- SrCuBi (P6_3/mmc, No. 194), (11-20) facet, 4.6 Å slab: DFT-HSE06 calculated min. direct gap 1.362 eV
- Ca2NH (Fd-3m, No. 227), neutral N monovacancy (V_{N}), 32-atom supercell: DFT (LDA) (remark: doubtful) M_tot per cell 0.106 μ_B, highest spin moment of any atom 0.002 μ_B
- Y2PtCu4Ga3 (P-4m2), Zr substituting for Y, 1 in 8: DFT-r2SCAN substitutional energy 0.89 eV
- ZrIrPdAl (F-43m, No. 216), (110) facet, 6.7 Å slab: DFT-r2SCAN density of states N(E) averaged over approximately EF ± 0.2 eV 0.536 states/eV per atom
- LaPtInGa2 (P4/nmm, No. 129), neutral Pt-on-La antisite (Pt_{La}), 30-atom supercell: DFT-r2SCAN average outward displacement of the defect's nearest neighbors -0.009 Å, greatest distance moved by any host atom 0.161 Å
- Au5Zn4Ge (P4/mmm, No. 123), (101) facet, 9.4 Å slab: DFT-PBEsol mean nearest-neighbour distance 2.630 Å, vertical distance between the film's topmost and bottommost nuclei 8.460 Å, shortest interatomic distance 2.557 Å
- BaCF (C2/m, No. 12), B atom occupying a C lattice site (B_{C}), 1 of 8 replaced: PET-OMat-S+D3(BJ) (machine-learned potential) substitutional energy 2.28 eV
- Sc6RuTeSe (P-6, No. 174): PET-OMAD-S (machine-learned potential) shear sound speed (polycrystalline) 2.490 km/s, Debye temperature from elastic constants 303.9 K